Formula	Symmetry	Case	Functional	Remark	Result
Zn solute atom in the Σ9 (221)/[1-10] symmetric tilt GB of face-centred cubic Cu	-	solute coverage of one atom per 0.77 nm²	DFT-r2SCAN	only its sign was checked against measurements	change in ideal work of separation per segregant atom, Rice-Wang thermodynamic model, segregant remaining at its as-fractured site (negative if embrittling) -0.19 eV; ΔW_sep per unit area, no solute redistribution after cleavage -0.04 J/m^2
MoO2Cl2 on free-standing monolayer MoS2 with 1/16 of the top-layer S atoms removed	-	molecular adsorption, coverage 0.72 nm⁻²	ωB97M-V//r²SCAN+rVV10	not checked against measurements; at best metastable, as a reacted form is lower in r2SCAN+rVV10	ΔE_ads (negative means binding) -0.57 eV
scandium-doped TiO2 anatase with interstitial lithium (1 Sc in place of Ti and 1 Li_int in 8 formula units)	-	lowest-energy arrangement identified, zero stress, space group P1, ideal anatase setting with a ≤ b, monodomain, clamped (constant-strain) response at 0 K	DFT-PBEsol	the same calculation in r2SCAN+rVV10 missed its lab check; functionals disagree over twofold along one direction; functionals give different space groups; the cell is polar, so this may be a frozen ferroelectric's response	average static dielectric constant 73.2; static k-value in the a direction 75.6; b-axis static k value 117; static relative permittivity along the c axis 27.3
reaction InO(OH)(g) + e⁻ → In(OH)(g) + O⁻(g)	-	-	B2GP-PLYP-D3(BJ)//ωB97X-D3(BJ)	not checked against measurements	0 K thermochemical threshold energy 0.97 eV
a 6-atom W cluster on TiN(111), with a full layer of O in the places of the next N	-	lowest form found, unreacted with the surface	RPBE	the same calculation in r2SCAN+rVV10 missed its lab check; rests on an intact structure that is metastable against reacting with the surface; an idealized termination	energy required to break up into separate 4- and 2-atom clusters on the surface 3.80 eV; energy required to break up into separate 3- and 3-atom clusters on the surface 3.88 eV
gas-phase reaction [BMe2(OMe)]2 → 2 BMe2(OMe)	-	-	ωB97M-V//PBE0-D3(BJ)	not checked against measurements	ΔH_diss at 298 K 25.3 kJ mol⁻¹; ΔrG (298 K, 1 bar) -43 kJ mol⁻¹; ΔrG (500 K, 1 bar) -87 kJ mol⁻¹; ΔrG (700 K, 1 bar) -128 kJ mol⁻¹
amorphous InGaZnO4	-	O atom (bonded to 1 In, 1 Ga and 1 Zn at 1.83 to 2.06 Å), defect-free, quenched sample 6	LAK on r²SCAN geometries	such values missed their lab check; a learned potential made the glass; the sign means little, as η is near 1	oxygen-17 quadrupolar coupling C_Q 5.13 MHz
HfO2/SiO2 on Si0.75Ge0.25(001) pseudomorphically strained to Si	-	mean line of the regular O atoms inside the amorphous SiO2 on the channel's lower face in a stack	HSE06 ΔSCF	one small model of the interface; the alloy is an ordered stand-in; includes this model's interface dipole	O 1s BE shift (vs. mean line inside the a-SiO2 on top of the channel) 0.05 eV
alpha-Al2O3	-	C at an interstitial site (C_i), total magnetic moment 0 μB for q = +4 and 1 μB for q = +3, metastable configuration at q = +3	HISS	the same atoms are lower as another defect; an unsure charge correction	total mass-weighted distortion ΔQ (+4/+3) 2.79 amu^½ Å; largest atomic displacement between the +4 and +3 charge states 0.28 Å
WC	P-6m2	Ni migration by the interstitial mechanism	PBEsol on r²SCAN geometries	not checked against measurements	activation energy for migration within the (001) plane 3.66 eV; upper bound on the 3D migration barrier 5.64 eV; E_sol of Ni at the highest saddle point (μ_Ni = E_bulk) 9.05 eV
4H-SiC(000-1) with one C–H bond at every outermost C atom	-	band of the C-H stretch of CH bonded to three Si (12 modes per cell), 1.0 nm² supercell	rev-vdW-DF2	-	intensity-weighted average harmonic wavenumber 2903 cm⁻¹
bare Ru(0001) following oxygen adsorption, 23.8 × 10¹⁴ cm⁻² O added	-	surface unit cell of 0.76 nm²	r²SCAN+rVV10	a rebuilt layer, which a real surface needn't reach; r2SCAN+rVV10's magnetism here may be an artefact	back-bond scission count per cell 30